Calculated properties

Formula	Space group	Case	Method	Remark	Result
Ba₂SrNa	#65	in the unit cell of Ba₂SrCa	hybrid DFT (HSE06)	doubtful	mean carrier speed at the Fermi energy 3.016 10⁵ m/s
PtZn₂	#139	in the unit cell of PtAu₂	DFT (PBEsol)	doubtful	mean carrier speed at the Fermi energy 8.161 10⁵ m/s
Sc₂VZn	#123	in the unit cell of Sc₂NbZn	r2SCAN+rVV10	doubtful	mean carrier speed at the Fermi energy 2.534 10⁵ m/s
ScZr₂	#139	-	r2SCAN+SOC	doubtful	mean carrier speed at the Fermi energy 2.417 10⁵ m/s
Zn₂PtAg	#123	-	r2SCAN-L	doubtful	mean carrier speed at the Fermi energy 9.320 10⁵ m/s
Pd2PtSn	P4/mmm	-3% biaxial strain in the (001) plane	DFT (PBEsol)	-	mean carrier speed at the Fermi energy 2.575 10⁵ m/s; strain energy E_s 25.91 meV/atom; half-trace of the in-plane stress tensor (compression negative) -9.166 GPa
MgLaSn2	P4/mmm	-	DFT (PBEsol)	doubtful	mean carrier speed at the Fermi energy 6.040 10⁵ m/s
TiBiS₂	#187	+1.8% shear, axes [112̄0] and [0001]	DFT (r2SCAN)	doubtful	mean carrier speed at the Fermi energy 7.145 10⁵ m/s
AuSn₂In	#123	-	DFT (PBEsol)	doubtful	mean carrier speed at the Fermi energy 11.58 10⁵ m/s
SnAgGe	#216	-	HSE12s	doubtful	mean carrier speed at the Fermi energy 10.21 10⁵ m/s
B2 MnPd	-	biaxial ε_∥ = +2%, (110) plane	DFT (PBEsol)	not the ground state; doubtful	mean carrier speed at the Fermi energy 4.994 10⁵ m/s; strain energy E_s 8.205 meV/atom
dizirconium carbide	#164	-	HSEsol	doubtful	mean carrier speed at the Fermi energy 4.403 10⁵ m/s
ScLaAgCu	#216	-	DFT-LDA	doubtful	mean carrier speed at the Fermi energy 2.743 10⁵ m/s
LaTi₂Zn	#123	-	AM05	-	mean carrier speed at the Fermi energy 2.729 10⁵ m/s
ZnNbPt₂	#123	-	hybrid DFT (HSE06)	doubtful	mean carrier speed at the Fermi energy 8.086 10⁵ m/s
Ga₂Al	#123	-	AM05	-	mean carrier speed at the Fermi energy 10.72 10⁵ m/s